DFT results

TASK on r²SCAN geometries gives GaSb (F-43m) with a substitutional sulfur concentration of 1.1×10²¹ cm⁻³ (6.25% of the antimony sublattice) (periodic doping, neutral charge state, lattice vectors held at pristine r2SCAN+rVV10 values, SOC off) (remark: the same calculation in HSE06 missed its lab check; the band is ill-defined at some k-points; the mass is rough, as the band is strongly mixed; the sampled k-points may miss some valleys) an optical effective mass of the electrons of 0.228 m_e and a unscreened plasma energy of 2.58 eV.

LAK on r²SCAN geometries predicts that β-Ga2O3 (C2/m) with I on 5.56% of the O sites (3.2×10²¹ cm⁻³) (periodic array of neutral dopants, site beside 3 Ga (1 of them tetrahedral), at the undoped r2SCAN lattice, no spin-orbit coupling) (remark: the same calculation in HSE06 missed its lab check; the mass is rough, as the band is strongly mixed) has an optical effective mass of the electrons of 0.652 m_e and a unscreened plasma energy of 2.59 eV.

r²SCAN predicts that R3m InGaZnO₄ with 2.78% of the O atoms replaced by I (1.4×10²¹ cm⁻³) (Ga and Zn in different layers, q = 0 dopant with periodic images, nearest neighbors 1 Ga and 3 Zn, r2SCAN lattice of the undoped host, no SOC) (remark: the same calculation in HSE06 missed its lab check) has an optical effective mass of the electrons of 0.465 m_e and a unscreened plasma energy of 2.01 eV.

r²SCAN predicts that InAlP₂:S (space group P-4m2) with S substituting 6.25% of P, [S_P] = 1.4×10²¹ cm⁻³ (chemically ordered alloy, periodic neutral impurities, r2SCAN lattice of the undoped host, spin-orbit coupling neglected) (remark: the same calculation in HSE06 missed its lab check; the sampled k-points may miss some valleys) has an optical effective mass of the electrons of 0.444 m_e and a unscreened plasma energy of 2.06 eV.

HSE06 on r²SCAN geometries predicts that CdS:Ga (wurtzite, P63mc) with Ga_Cd on 6.25% of the Cd sublattice, 1.2×10²¹ cm⁻³ (periodic doping, neutral charge state, lattice vectors held at pristine r2SCAN+rVV10 values, SOC off) (remark: this method missed its lab check) has an optical effective mass of the electrons of 0.458 m_e and a unscreened plasma energy of 1.94 eV.

LAK on r²SCAN geometries predicts that R3m InGaZnO₄ with 6.25% of the O atoms replaced by Br (3.1×10²¹ cm⁻³) (Ga, Zn in separate layers, ordered array of neutral dopants, site adjacent to 1 Ga and 3 Zn atoms, undoped-host r2SCAN cell, site point group 3m, SOC off) (remark: the same calculation in HSE06 missed its lab check; the structure may be peculiar to so small a cell; the mass is rough, as the band is strongly mixed) has an optical effective mass of the electrons of 0.691 m_e and a unscreened plasma energy of 2.47 eV.